Task: estimate the PBEsol + a Boltzmann size-effect model result for orthorhombic Ni₃Sb (averaged over orientations, single crystal with fully diffuse surfaces, with the a axis shorter than b) (remark: not checked against measurements; its bulk resistivity comes from a calculation that missed its lab check).
Answer: ρ_film (5 nm, 295 K) 20.6 μΩ cm, ρ_film (10 nm, 295 K) 16.1 μΩ cm, ρ_film (20 nm, 295 K) 13.7 μΩ cm and ρ_film (50 nm, 295 K) 12.4 μΩ cm

Q: What does r2SCAN + spin-orbit coupling + a Boltzmann size-effect model give for hexagonal RhB (averaged over orientations, single crystal with fully diffuse surfaces) (remark: not checked against measurements; its bulk resistivity comes from a calculation that missed its lab check)?
A: The ρ_film (5 nm, 295 K) is 24.6 μΩ cm, the ρ_film (10 nm, 295 K) is 16.8 μΩ cm, the ρ_film (20 nm, 295 K) is 12.4 μΩ cm and the ρ_film (50 nm, 295 K) is 9.48 μΩ cm.

Q: What does r2SCAN + a Boltzmann size-effect model give for W₂CoB₂ (space group Immm, #71) ((101) top surface, current in that plane and perpendicular to [11-1], single crystal with fully diffuse surfaces) (remark: not checked against measurements; its bulk resistivity comes from a calculation that missed its lab check)?
A: The ρ_film (5 nm, 295 K) is 25.5 μΩ cm, the ρ_film (10 nm, 295 K) is 20.6 μΩ cm and the ρ_film (20 nm, 295 K) is 18.2 μΩ cm.

Task: estimate the r2SCAN + a Boltzmann size-effect model result for CrB-type NiB ((111) top surface, current along [1-10], single crystal with fully diffuse surfaces) (remark: not checked against measurements; its bulk resistivity comes from a calculation that missed its lab check).
Answer: ρ_film (5 nm, 295 K) 21.7 μΩ cm, ρ_film (10 nm, 295 K) 15.9 μΩ cm and ρ_film (20 nm, 295 K) 12.8 μΩ cm